Simulation summary

Cd4Ta2O9 (Cc, No. 9); r²SCAN; net spin moment: 0.00 μ_B/atom
Ca2VWO6 (P21/c, No. 14); r²SCAN+U; highest magnetic moment on any atom: 1.99 μ_B; magnetisation μ_0M: 0.00 T; FM stabilisation energy against the most favourable competing order: -28 meV per magnetic atom
HgGeF6 (R-3, No. 148); r²SCAN+rVV10; ΔE_f: -2.31 eV/atom
V6CN (P312, No. 149); r²SCAN; crystallographic density D_x: 5.99 g/cm³; energy above the convex hull of competing phases: 92 meV per atom; cohesion energy: 5.60 eV/atom; N(E_F): 1.07 per eV per atom
RbTa2W2N5(0001) surface (P-6m2, No. 187); r²SCAN; WF: 2.23 eV
ThPd5Cd2 (P4/mmm, No. 123); r²SCAN; crystallographic density D_x: 11.62 g/cm³; energy above the convex hull of competing phases: 4 meV per atom; cohesion energy: 4.27 eV/atom; N(E_F): 0.21 per eV per atom
Sc4NbC4I (R-3m, No. 166); r²SCAN; crystallographic density D_x: 5.06 g/cm³; energy above the convex hull of competing phases: 67 meV per atom; cohesion energy: 6.16 eV/atom; N(E_F): 0.15 per eV per atom
ZrIrAu(001) surface (Cmcm, No. 63); r²SCAN; WF: 4.41 eV
SeO2 (P42/mbc); DD-r²SCANH with spin-orbit coupling; calculated E_g: 6.15 eV
Ba2LaCeTi2N6 (P21); HSE06; calculated E_g: 1.97 eV
ZrWGe4 (P6422), (11-24) surface; r²SCAN; surface formation energy: 1.34 J/m²
Sc2Co3Ga (P-3m1, No. 164); r²SCAN; elastic shear modulus: 66 GPa; elastic modulus: 166 GPa
LaTh3C4 (Cm, No. 8); r²SCAN+rVV10 (remark: the magnetic order is undecided); net spin moment: 0.09 μ_B/atom
Fe2Ge (P-3m1, No. 164); r²SCAN; V/N: 12.6 Å^3/atom
La2PtAuBi2 (P-3m1, No. 164); r²SCAN+D4; elastic shear modulus: 31 GPa; elastic modulus: 83 GPa
ErRh2Si3 (P6/mmm, No. 191); PBEsol (remark: 4f moments left out); net spin moment: 0.00 μ_B/atom